DFT results

Ir2SrGe (R-3m) / r2SCAN meta-GGA / magnetic moment per atom 0.0 Bohr magnetons per atom
potassium azide (KN3) (R-3m) / r2SCAN, of the electrons alone, at long wavelengths / index of refraction (n) 1.590 / birefringence 0.465; vs experiment: KN3 (I4/mcm): size of the birefringence = 0.14 (at 589 nm, approximate value)